- PNO2Cl6 (C2/m): r2SCAN+D3(BJ) (remark: doubtful) directionally averaged hole effective mass (harmonic mean) 2.318 m0
- AgInAt₄ (I4̄), biaxial ε∥ = -1.6%, (001) plane: r2SCAN calculated energy gap 1.62 eV